{"formula": "Cu₂ZnSnS₂Te₂", "sg": "#42", "case": "at p = 2 GPa", "xc": "DFT-r2SCAN", "longest distance from Zn to its first shell of neighbours [Å]": 2.606, "change in volume [%]": -3.016}
{"formula": "Sn3Ge3Pb2", "sg": "R3m", "xc": "DFT-HSE06", "density of states within about 0.2 eV of the Fermi level [states/eV per atom]": 0.068}
{"formula": "lanthanum yttrium oxide La₃YO₈", "sg": "#8", "xc": "TM", "theoretical band gap [eV]": 3.50}
{"formula": "PdFeOTe", "sg": "P4/nmm", "case": "-1.5% uniaxial strain along [110], other dimensions held", "xc": "PBEsol+SOC", "density of states within about 0.2 eV of the Fermi level [states/eV per atom]": 0.788, "largest spin moment on one atom [μB]": 2.774, "largest orbital moment on one atom, in size [μB]": 0.075}
{"formula": "rubidium potassium zinc phosphide RbKZn₂P₂", "sg": "#164", "xc": "PET-OMat-S (machine-learned potential)", "lowest optical phonon at the zone centre (negative if imaginary) [cm⁻¹]": 52.66, "mean lattice thermal conductivity at 300 K [W/(m K)]": 3.279, "lattice thermal conductivity across the c axis at 300 K [W/(m K)]": 4.385, "lattice thermal conductivity along the c axis at 300 K [W/(m K)]": 1.067, "mean lattice thermal conductivity at 300 K with a single isotope of each element [W/(m K)]": 3.374}
{"formula": "K3ScCl6", "sg": "R-3", "case": "+0.8% uniaxial strain along [0001]", "xc": "DFT-HSE06", "lowest optical phonon at the zone centre (negative if imaginary) [cm⁻¹]": 53.73}
{"formula": "Sr2Ga3Al4Si", "sg": "P-4m2", "xc": "DFT-HSE06", "density of states within about 0.2 eV of the Fermi level [states/eV per atom]": 0.179}
{"formula": "YB2C2", "sg": "I4/mcm", "xc": "rev-vdW-DF2", "volume [Å³/atom]": 10.1}